[optB88-vdW] WMoSeTe3 [P3m1], Bi substituting for Se, 1 in 4 (remark: doubtful: it includes the strain energy of another functional's geometry): substitution energy = 1.87 eV
[DFT (r2SCAN)] α-ThSi2-type LaSi₂, Ga_Si, 1 out of 20: substitution energy = -0.31 eV
[MACE-MPA-0 (machine-learned potential)] orthorhombic Sn₂Si₃CGe₄ [Imm2, no. 44], In_Si (site 3 of 3), 1 out of 9: substitution energy = 0.49 eV
[DFT-PBEsol] monoclinic Ti₈Si₇Ge [C2/m, no. 12], As_Si (site 2 of 5), 1 out of 14: substitution energy = 0.00 eV
[WC] tetragonal Al₉Nb₃Ti₄ [P4/mmm, no. 123], Zr_Ti (site 3 of 3), 1 out of 8 (remark: doubtful: it includes the strain energy of another functional's geometry): substitution energy = -0.15 eV
[DFT-PBE] 1T-HfS2 [P-3m1], I substituting for S, under +1.6% of biaxial strain in the (0001) plane, 1 in 18 (remark: doubtful: it includes the strain energy of another functional's geometry): substitution energy = 0.95 eV
[DFT-PBEsol] half-Heusler SnCuMg, Li_Mg, 1 out of 8: substitution energy = 0.19 eV
[DFT (LDA)] rhombohedral ZnMgO₂ [R3̄m, no. 166], F_O (next to 3 Mg and 3 Zn), 1 out of 16 (remark: doubtful: it includes the strain energy of another functional's geometry): substitution energy = 0.99 eV
[DFT (LDA)] CdInAlO4 [Imma], Tl substituting for Cd, 1 in 4 (remark: doubtful: it includes the strain energy of another functional's geometry): substitution energy = 1.44 eV
[DFT-PBE] Ni, Mn_Ni, 1 out of 27: substitution energy = -0.44 eV
[DFT-PBEsol] trigonal Sn₄Cu₃Au [P3̄m1, no. 164], Mn_Cu (next to 1 Au, 1 Cu and 6 Sn), 1 out of 12: substitution energy = 0.60 eV
[PET-OMat-S (machine-learned potential)] C15 YFe2 [Fd-3m], Zr substituting for Y, 1 in 8: substitution energy = -0.67 eV